Calculated properties

gaseous IF5, name: iodine pentafluoride; binary-encounter-Bethe (BEB) theory on Hartree-Fock orbitals with an ωB97M-V threshold (remark: not checked against measurements); σ_ion (total, electron impact, 200 eV): 7.27 Å²; σ_ion (total, electron impact, 500 eV): 4.89 Å²; σ_ion (total, electron impact, 1000 eV): 3.14 Å²
gaseous NbF4Cl, name: chlorotetrafluoroniobium; binary-encounter-Bethe (BEB) theory on Hartree-Fock orbitals with an ωB97M-V threshold (remark: not checked against measurements; Hartree-Fock's electronic state may differ from DFT's); σ_ion (total, electron impact, 200 eV): 8.45 Å²; σ_ion (total, electron impact, 500 eV): 5.52 Å²; σ_ion (total, electron impact, 1000 eV): 3.50 Å²
gaseous CH2FCN, name: fluoroacetonitrile; binary-encounter-Bethe (BEB) theory on Hartree-Fock orbitals with an ωB97M-V threshold (remark: not checked against measurements; its ionization threshold is unsure); σ_ion (total, electron impact, 200 eV): 5.15 Å²; σ_ion (total, electron impact, 500 eV): 3.23 Å²; σ_ion (total, electron impact, 1000 eV): 2.01 Å²
gaseous BOF2, name: difluorooxoboron; binary-encounter-Bethe (BEB) theory on Hartree-Fock orbitals with an ωB97M-V threshold (remark: not checked against measurements); σ_ion (total, electron impact, 200 eV): 4.01 Å²; σ_ion (total, electron impact, 500 eV): 2.70 Å²; σ_ion (total, electron impact, 1000 eV): 1.73 Å²
gaseous HCN, name: hydrogen cyanide; binary-encounter-Bethe (BEB) theory on Hartree-Fock orbitals with an ωB97M-V threshold (remark: not checked against measurements); σ_ion (total, electron impact, 200 eV): 2.80 Å²; σ_ion (total, electron impact, 500 eV): 1.70 Å²; σ_ion (total, electron impact, 1000 eV): 1.04 Å²
gaseous COF2, name: carbonyl fluoride; binary-encounter-Bethe (BEB) theory on Hartree-Fock orbitals with an ωB97M-V threshold (remark: not checked against measurements); σ_ion (total, electron impact, 200 eV): 4.14 Å²; σ_ion (total, electron impact, 500 eV): 2.78 Å²; σ_ion (total, electron impact, 1000 eV): 1.78 Å²
gaseous PtF4, name: platinum tetrafluoride; binary-encounter-Bethe (BEB) theory on Hartree-Fock orbitals with an ωB97M-V threshold (remark: not checked against measurements; Hartree-Fock's electronic state may differ from DFT's); σ_ion (total, electron impact, 200 eV): 7.07 Å²; σ_ion (total, electron impact, 500 eV): 4.80 Å²; σ_ion (total, electron impact, 1000 eV): 3.09 Å²
gaseous HfF4(CO), name: carbonyltetrafluorohafnium; binary-encounter-Bethe (BEB) theory on Hartree-Fock orbitals with an ωB97M-V threshold (remark: not checked against measurements; its ionization threshold is unsure; Hartree-Fock's electronic state may differ from DFT's); σ_ion (total, electron impact, 200 eV): 8.49 Å²; σ_ion (total, electron impact, 500 eV): 5.67 Å²; σ_ion (total, electron impact, 1000 eV): 3.63 Å²
gaseous ReO3F, name: fluorotrioxorhenium; binary-encounter-Bethe (BEB) theory on Hartree-Fock orbitals with an ωB97M-V threshold (remark: not checked against measurements; Hartree-Fock's electronic state may differ from DFT's); σ_ion (total, electron impact, 200 eV): 7.14 Å²; σ_ion (total, electron impact, 500 eV): 4.66 Å²; σ_ion (total, electron impact, 1000 eV): 2.95 Å²
gaseous AlF3(NCMe), name: (acetonitrile)trifluoroaluminium; binary-encounter-Bethe (BEB) theory on Hartree-Fock orbitals with an ωB97M-V threshold (remark: not checked against measurements; its ionization threshold is unsure); σ_ion (total, electron impact, 200 eV): 9.13 Å²; σ_ion (total, electron impact, 500 eV): 5.82 Å²; σ_ion (total, electron impact, 1000 eV): 3.65 Å²
gaseous HfF4(OH2), name: aquatetrafluorohafnium; binary-encounter-Bethe (BEB) theory on Hartree-Fock orbitals with an ωB97M-V threshold (remark: not checked against measurements; its ionization threshold is unsure; Hartree-Fock's electronic state may differ from DFT's); σ_ion (total, electron impact, 200 eV): 8.31 Å²; σ_ion (total, electron impact, 500 eV): 5.55 Å²; σ_ion (total, electron impact, 1000 eV): 3.55 Å²
gaseous AlF2Cl, name: chlorodifluoroaluminium; binary-encounter-Bethe (BEB) theory on Hartree-Fock orbitals with an ωB97M-V threshold (remark: not checked against measurements); σ_ion (total, electron impact, 200 eV): 5.73 Å²; σ_ion (total, electron impact, 500 eV): 3.56 Å²; σ_ion (total, electron impact, 1000 eV): 2.22 Å²
gaseous BF3(NH3), name: amminetrifluoroboron; binary-encounter-Bethe (BEB) theory on Hartree-Fock orbitals with an ωB97M-V threshold (remark: not checked against measurements; its ionization threshold is unsure); σ_ion (total, electron impact, 200 eV): 6.34 Å²; σ_ion (total, electron impact, 500 eV): 4.17 Å²; σ_ion (total, electron impact, 1000 eV): 2.65 Å²
gaseous HfF3Cl, name: chlorotrifluorohafnium; binary-encounter-Bethe (BEB) theory on Hartree-Fock orbitals with an ωB97M-V threshold (remark: not checked against measurements; Hartree-Fock's electronic state may differ from DFT's); σ_ion (total, electron impact, 200 eV): 7.66 Å²; σ_ion (total, electron impact, 500 eV): 4.90 Å²; σ_ion (total, electron impact, 1000 eV): 3.09 Å²
gaseous HfF4(NCMe), name: (acetonitrile)tetrafluorohafnium; binary-encounter-Bethe (BEB) theory on Hartree-Fock orbitals with an ωB97M-V threshold (remark: not checked against measurements; its ionization threshold is unsure; Hartree-Fock's electronic state may differ from DFT's); σ_ion (total, electron impact, 200 eV): 11.0 Å²; σ_ion (total, electron impact, 500 eV): 7.14 Å²; σ_ion (total, electron impact, 1000 eV): 4.51 Å²
gaseous H2SO4, name: sulfuric acid; binary-encounter-Bethe (BEB) theory on Hartree-Fock orbitals with an ωB97M-V threshold (remark: not checked against measurements); σ_ion (total, electron impact, 200 eV): 6.93 Å²; σ_ion (total, electron impact, 500 eV): 4.43 Å²; σ_ion (total, electron impact, 1000 eV): 2.78 Å²